Simulation summary

Formula, Case, Theory, Remark, 32-site mean of the magnitude of C_Q = eQV_zz/h for O-17 [MHz], Smallest magnitude of C_Q = e²qQ/h for ¹⁷O among 32 sites [MHz], Largest absolute ¹⁷O quadrupole coupling constant C_Q among 32 sites [MHz], Standard deviation (1σ) of the magnitude of the ¹⁷O quadrupolar coupling constant C_Q over 32 sites [MHz], Mean abs(C_Q) of ¹⁷O bonded to 2 In and 1 Ga (6 sites) [MHz], "Average of abs(C_Q) for oxygen-17 over the 3 sites where it is bound to 2 In, 1 Ga and 1 Zn [MHz]"
amorphous In-Ga-Zn oxide (In:Ga:Zn = 2:3:1), O atom (of those within 4 Å) whose 1s level changes most at an O vacancy (charge 0), r2SCAN, such values missed their lab check; a learned potential made the glass; some sites may ionize in a larger cell; some sites include a lasting rearrangement of the glass, 4.05, 1.06, 5.65, 1.14, 4.40, 2.32